## BiHf₄AsP₂ [P6̄m2], yttrium incorporated on the hafnium sublattice (3-fold site), 1 in 16
r2SCAN+SOC results
remark: doubtful: it includes the strain energy of another functional's geometry
substitutional energy: -0.66 eV

## Zr₄S₅SeTe₂ [Pm]
r2SCAN+D3(BJ) results
remark: doubtful: the average over energy may be far from the value at the Fermi level itself, and can even change the other way
electronic density of states near the Fermi level (within about 0.4 eV): 0.119 states/eV per atom

## Sc6IrAg5 [Immm], neutral Ag vacancy (site 2 of 3), 24-atom cell
r²SCAN results
average displacement of first-nearest-neighbor atoms away from the defect site: -0.017 angstrom
greatest distance moved by any host atom: 0.093 angstrom

## FeRuPd2Ni4B4 [Amm2]
PBEsol+DMFT results
largest persistent d-electron local moment in the paramagnet: 1.732 μB
largest equal-time local magnetic moment of any d shell: 2.316 μB
quasiparticle mass enhancement: 2.301

## Y3PtGa3 [P-1], neutral Ga vacancy (next to 1 Ga and 1 Pt), 28-atom cell, from the pure elements
HSE results
remark: doubtful: it includes the strain energy of another functional's geometry
E_form: 2.57 eV

## Al₅InN₅P [Cm], neutral nitrogen-site vacancy (site 2 of 5), 36-atom cell, from the pure elements
HSE results
remark: doubtful: it includes the strain energy of another functional's geometry
E_form: 4.84 eV

## CaLa2Zn [Immm], (001) surface, 18.4 Å film
GGA-PBEsol results
electronic density of states near the Fermi level (within about 0.2 eV): 1.353 states/eV per atom

## Pd₂Cs₄TeSe₃ [Pm]
r²SCAN results
remark: doubtful
me*: 1.30 mₑ